Calculated properties

hydroxylated (0001) surface of α-quartz SiO<sub>2</sub> with 9.7 geminal silanol groups nm⁻², etch step (*O)SiF3 + HF(g) + iPrOH(g) → *OH + CH3(CH(CH3)(OH))(g) + SiF4(g) (HF breaking the last Si-O back bond, with iPrOH as the proton's relay; once the site has reacted with 1 HF), cell area 1.44 nm²
functional: r²SCAN+rVV10
length of the new O-H bond in the product: 0.98 Å